{"compound": "Cd₅SeTe₄", "space_group": "#139", "system": "pressure: 1 GPa", "method": "DFT (r2SCAN)", "electronic DOS in a window of about ±0.2 eV centered on the Fermi energy [states/eV per atom]": 0.355}
{"compound": "2H-Se₂W", "system": "-1.5% (0001) biaxial strain", "method": "rev-vdW-DF2", "calculated bandgap energy [eV]": 1.03, "experiment": "unstrained Se2W (layer-type, P63/mmc): band gap = 1.2 eV"}